1. Wulff-shaped particle of α (corundum, R-3c) Ga2O3, bare surfaces, thermodynamic estimate from bulk and surface energies alone: LDA on r2SCAN+rVV10 geometries (remark: the same calculation in r2SCAN+rVV10 missed its lab check; probably wrong, as the bulk phases come out in the wrong order) equivalent sphere diameter above which it is more stable than the β (C2/m) phase (at that phase's density) 32 nm